First-principles data

[r²SCAN+rVV10] regular Si-O bond near the interface of HfO2/SiO2 on the Si(110) surface, 1.0 Å into the amorphous SiO2 from interface 1, the upper (110) face of Si against SiO2, total charge 0, reaction: among the atoms of Si-O + H2, a step that breaks H-H and forms O-H and Si-H (remark: one path at one site in one model; a more direct path may be much lower; may include a change elsewhere in the stack; not checked against measurements): reverse activation energy = 0.38 eV
[RPBE//r²SCAN+rVV10] clean strained Si(001)-(2×1), ε∥ = +1.5%, reaction Ga (second layer) + Si (top layer) → Ga (top layer) + Si (second layer) (direct exchange between the top two layers; the two bonded atoms swap places directly, with no adatom or vacancy to help), A = 2.44 nm² per surface cell (remark: not checked against measurements; a bare dimer is flat rather than buckled in some state; on this stretched face a flat dimer may be lower): reverse reaction barrier, largest minimum-to-saddle-point rise = 1.59 eV
[rev-vdW-DF2//r²SCAN+rVV10] otherwise H-covered Ge(001) with a (2×1) reconstruction, reaction SnH3* + H* → SnH2* + H2(g) (elimination from an adsorbed fragment; the group's H leaves with the other site's H) at the two atoms of one dimer (Ge-SnH3 and Ge-H), A = 2.56 nm² per surface cell (remark: not checked against measurements; the path's product lies well above the lowest): reverse activation energy from the adsorbed products = 0.15 eV
[RPBE//r²SCAN+rVV10] Ir(111), with a quarter layer of O in fcc hollows (2×2), reaction RuCp2 → C10H9Ru* + H* (dissociative adsorption), 1.02 nm² cell (remark: r2SCAN+rVV10 missed its lab check on barriers; a higher saddle may lie on the way; the saddle covers only a later part of the step; the saddle covers only part of the step): reverse activation energy = -0.04 eV
[HSE06] a regular Hf-O bond near the interface of HfO2 on Si(001), 1.7 Å into the amorphous HfO2 from interface 1, the upper (001) face of Si against HfO2, total charge 0, reaction: among the atoms of Hf-O + H2O, a step that breaks Si-O, Hf-O and O-H and forms Si-O, Si-O and O-H (remark: one path at one site in one model; a more direct path may be much lower; the climb out of an intermediate well exceeds this barrier; more than one step, with one saddle converged; not checked against measurements): reverse activation energy = 0.09 eV
[ωB97M-V//r²SCAN+rVV10] amorphous SiO2 with 4.1 OH/nm², reaction O-SiMe2(NMe2)* + H2O → O-SiMe2(OH)* + HNMe2 (co-reactant's ligand exchange; following O-H* + SiMe2(NMe2)2 → O-SiMe2(NMe2)* + HNMe2; the grafted Si is bonded to one O of the surface), A = 1.45 nm² per surface cell (remark: r2SCAN+rVV10 missed its lab check on barriers; a higher saddle may lie on the way; one patch of a glass that a learned potential made; the saddle covers only a later part of the step; the saddle covers only part of the step): reverse activation energy from the adsorbed products = 0.94 eV
[RPBE//r²SCAN+rVV10] amorphous Si3N4 surface terminated with 4.3 NH2 and 4.3 NH per nm², etch step (*N)2(*NH)Si(NH2) + HCl(g) → (*N)2(*NH)SiCl + NH3(g) (HCl replacing NH2), Si site, reactant r(Si-N) = 1.71, 1.71, 1.81, 1.85 Å, rupture of the 1.71 Å bond, A_cell = 1.16 nm² (remark: r2SCAN+rVV10 missed its lab check on barriers; a higher saddle may lie on the way; its edge-sharing tetrahedra may be unusually reactive; one patch of a glass that a learned potential made; one site of one small amorphous model; the saddle covers only a later part of the step; the saddle covers only part of the step; the surface is metastable, as it has a lower form): reverse activation energy relative to the adsorbed products = 1.40 eV
[HSE06-D3(BJ)//r²SCAN+rVV10] adsorbate-free InP(110), etch step *PH2 + *PH → *P + PH3(g) (PH3 forming from PH2 and a neighbouring PH; once the site has reacted with 3 HF), surface area of 1.47 nm² per cell (remark: not checked against measurements; a higher saddle may lie on the way; the initial surface may have a lower form; the reference surface relaxed to a lower form; the saddle covers only a later part of the step; the saddle covers only part of the step): reverse activation energy from the adsorbed products = 0.40 eV
[r2SCAN] an O vacancy near the interface of SiO2 on the polar faces of 4H-SiC, 5.2 Å into the amorphous SiO2 from interface 1, the Si face, (0001), of 4H-SiC against SiO2, total charge +1, reaction: Si-H-Si → Si-Si + H on a nearby anion (remark: one path at one site in one model; the products have a lower arrangement; not checked against measurements): reverse activation energy = 1.40 eV, energy of the final state relative to the initial state = 1.07 eV
[HSE06-D3(BJ)//r²SCAN+rVV10 with a ωB97M-V cluster correction] Si0.5Ge0.5(100)(2×1) with two H per dimer (one on each atom), etch step (*Si)Ge(OH)3 + H2O(g) + H2O(g) → *SiH + Ge(OH)4(g) + H2O(g) (H2O breaking the last Ge-Si back bond, with a second H2O as the proton's relay; once the site has reacted with 2 H2O), Ge site with initial Ge-O bond lengths of 1.78, 1.79 and 1.80 Å and Ge-Si of 2.40 Å, cleavage of the 2.40 Å bond, 1.22 nm² surface cell (remark: r2SCAN+rVV10 missed its lab check on barriers; may include the relief of strain in an etched pit; one random arrangement of the alloy; the relay never takes the proton): reverse activation energy relative to the adsorbed products = 2.12 eV
[r²SCAN+rVV10] 4H-polytype SiC(000-1) with one H atom bonded to each outermost C, etch step (*Si)3CH + O(g) → (*Si)3C• + OH(g) (O• taking H), surface area of 0.98 nm² per cell (remark: this method missed its lab check on barriers; its electronic state is in doubt; on the hexagonally stacked one of this polytype's two terraces; semilocal DFT tends to lower or remove radicals' barriers): reverse activation energy from the adsorbed products = 0.41 eV, overall barrier including desorption (largest rise from any state to a later one) = 0.42 eV
[ωB97M-V//r²SCAN+rVV10] amorphous HfO2 with 6.7 OH/nm², reaction O-H* + TaCl5 → O-TaCl4* + HCl (first ligand exchange), A = 1.19 nm² per surface cell (remark: r2SCAN+rVV10 missed its lab check on barriers; a higher saddle may lie on the way; one patch of a glass that a learned potential made; the saddle covers only a later part of the step; the saddle covers only part of the step; the saddle may be that of another motion): reverse reaction barrier, largest minimum-to-saddle-point rise = 1.04 eV
[HISS] O vacancy close to the GaN(0001)/Al2SiO5 interface, 2.4 Å into the amorphous Al2SiO5 from interface 1, the Ga face, (0001), of GaN against Al2SiO5, total charge 0, reaction: Si-Si + H2 → Si-H + H-Si (remark: one path at one site in one model; not checked against measurements): reverse activation energy = 3.05 eV
[ωB97M-V//r²SCAN+rVV10] GaAs(110) with Ga–OH and As–H termination, one ligand per top-layer atom, etch step *Ga + *OH + HCl(g) + H2O(g) → *Ga-Cl + H2O(g) + H2O(g) (HCl turning OH into H2O, with H2O as the proton's relay), surface area of 1.35 nm² per cell (remark: not checked against measurements; a higher saddle may lie on the way; a lower path may exist; the saddle covers only a later part of the step; the saddle covers only part of the step; the saddle may be that of another motion; the surface is metastable, as it has a lower form): reverse activation energy from the adsorbed products = 0.72 eV
[HISS] SiO2 on Si0.75Ge0.25(001) strained to Si, Si dangling bond (backed by two Si and one Ge, a model of the Pb1 centre) near the interface, 1.0 Å into the Si0.75Ge0.25 from interface 1, total charge -1, reaction: Si-H → bare Si + H in a nearby bond (remark: one path at one site in one model; the products have a lower arrangement; the same calculation in HSE06 missed its lab check): reverse activation energy = 0.34 eV
[HSE06] near-interface O vacancy in a-SiO2/β-Ga2O3(-201), 0.4 Å into the amorphous SiO2 from interface 1, total charge +2, reaction: H in the O vacancy + H on a nearby anion → the vacancy + H2 (remark: one path at one site in one model; an end point may not be fully relaxed; more than one step, with one saddle converged; the products have a lower arrangement; not checked against measurements): reverse activation energy = 1.07 eV